- TiSi2O6 (C222), +2% uniaxial strain along [100], other dimensions held: PBEsol (remark: doubtful) strain energy per atom 3.176 meV atom⁻¹
- Nb3AsP2 (C2), +1.6% biaxial strain in the (100) plane: PBEsol strain energy per atom 9.139 meV atom⁻¹, mean biaxial stress (tension positive) 5.501 GPa
- VTiC2 (P4/mmm): PET-MAD-S 1.6 (machine-learned potential) bulk elastic modulus 222 GPa
- Zn3S2Te (I-4m2): r²SCAN V/N 22.3 Å3/atom